Simulation summary

| formula | case | theory | remark | adatom adsorption energy vs. free atom, sign chosen so that positive means bound [eV] |
|---|---|---|---|---|
| a single Zn adatom on Mo(110) | unreacted with the surface | GGA-PBEsol | the same calculation in r2SCAN+rVV10 missed its lab check | 1.82 |
| a single Pd adatom on TiN(111), with a full layer of O in the places of the next N | unreacted with the surface | r2SCAN+rVV10 | this method missed its lab check; an idealized termination | 1.83 |
| isolated Sb adatom on clean Ta-terminated θ-TaN(0001) | no reaction with the surface | GGA-PBEsol | the same calculation in r2SCAN+rVV10 missed its lab check | 5.30 |
| isolated Au adatom on single-layer MoSe2 | no reaction with the surface | r2SCAN+rVV10 | this method missed its lab check | 1.04 |
| isolated Ru adatom on the bare InP(110) surface | including reactions with the surface | r2SCAN+rVV10 | this method missed its lab check; it reacts with the surface, and a lower structure may well be missing | 4.90 |